Simulation summary

Task: estimate the r2SCAN-L result for CdFe2PSi [I4mm].
Answer: formation energy per atom -0.13 eV per atom

Experiment gives BP (cubic, F-43m) a formation enthalpy of -29 kcal/mol (295 K, from violet phosphorus).
Q: What does r²SCAN give for wurtzite BP?
A: The formation energy per atom is -0.48 eV per atom.

Q: What does PET-OMat-S (machine-learned potential) give for MoZn3 [Pm-3m]?
A: The formation energy per atom is -0.03 eV per atom.

Task: estimate the BEEF-vdW result for P2Se [P2_1/m].
Answer: formation energy per atom 0.02 eV per atom

Q: What does GGA-PBEsol give for ScNiC2 [Amm2]?
A: The formation energy per atom is -0.37 eV per atom.

Task: estimate the r²SCAN result for HfTiSi [P4/nmm].
Answer: formation energy per atom -0.78 eV per atom

Task: estimate the r2SCAN+D3(BJ) result for K2S4SnSr [I-42m].
Answer: formation energy per atom -1.50 eV per atom

Task: estimate the WC result for CuLaO2 [P6_3/mmc].
Answer: formation energy per atom -2.39 eV per atom

Task: estimate the optB88-vdW result for C3SeZn3 [P-6m2].
Answer: formation energy per atom 0.68 eV per atom

Task: estimate the rVV10 result for PdRh2Zn3 [P4/mmm] (remark: doubtful: it includes the strain energy of another functional's geometry).
Answer: formation energy per atom -0.41 eV per atom

Task: estimate the PET-MAD-S 1.6 (machine-learned potential) result for Ta3Ru [Immm].
Answer: formation energy per atom -0.23 eV per atom

Q: What does r2SCAN+SOC give for Ti6SnSb2 [P-62m]?
A: The formation energy per atom is -0.43 eV per atom.

Task: estimate the r²SCAN result for double perovskite Ba2MgMoO6.
Answer: formation energy per atom -2.94 eV per atom

Q: What does LDA give for HfS2Se4TiZr [Cm] (remark: doubtful: it includes the strain energy of another functional's geometry)?
A: The formation energy per atom is -1.37 eV per atom.

Q: What does WC give for Br2HK [R-3m]?
A: The formation energy per atom is -1.12 eV per atom.

Task: estimate the GGA-PBEsol result for Ba2AuAs [Fm-3m].
Answer: formation energy per atom -0.92 eV per atom

Q: What does RPA@r2SCAN give for AgN2P [I-42d]?
A: The formation energy per atom is -0.06 eV per atom.

Q: What does PET-OMAD-S (machine-learned potential) give for KRhSe2 [R3m]?
A: The formation energy per atom is -0.72 eV per atom.

Task: estimate the HSE06 result for AgAuNi4Pd2Sn4 [Immm].
Answer: formation energy per atom -0.20 eV per atom

Q: What does LDA give for Ca3S4Sr [P4/mmm]?
A: The formation energy per atom is -2.32 eV per atom.

Task: estimate the r²SCAN result for ClLuSe [F-43m].
Answer: formation energy per atom -2.08 eV per atom

Task: estimate the r2SCAN+D3(BJ) result for BSeTa [R-3m].
Answer: formation energy per atom -0.89 eV per atom

Task: estimate the PET-OMat-S (machine-learned potential) result for Y2TiNbSi2 [P-4m2].
Answer: formation energy per atom -0.67 eV per atom

Q: What does LDA give for AgCuHgSe4Si [I-4]?
A: The formation energy per atom is -0.25 eV per atom.